DFT results

When SrNiMnZn intermetallic (No. 160) is calculated with LDA, the net magnetization is 0.7 Bohr magnetons per atom.

When ScZrRuCo intermetallic (No. 216) (lattice fixed to that of ScZrRuIr) is calculated with PBEsol, the net magnetization is 0.0 Bohr magnetons per atom.

When Ti5Co (P4/mmm) is calculated with LDA (VWN), the net magnetization is 0.0 Bohr magnetons per atom.

When Cu3UO4 (copper uranium oxide) (No. 139) is calculated with r2SCAN, the net magnetization is 0.1 Bohr magnetons per atom.

When ordered MnS0.25Te0.75 (No. 160) is calculated with PBEsol (remark: not the ground state), the net magnetization is 2.4 Bohr magnetons per atom.

We ran PBEsol+SOC on FeMn4 intermetallic (No. 87) (lattice fixed to that of FeNi4) and found that its net magnetization is 0.0 Bohr magnetons per atom.

When B19 AuTi (No. 51) is calculated with LDA, the net magnetization is 0.2 Bohr magnetons per atom.

We ran LDA+U on Gd3ScO (gadolinium scandium oxide) (No. 221) ((001)-plane biaxial strain: +2.4%) (remark: not the ground state) and found that its net magnetization is 4.4 Bohr magnetons per atom.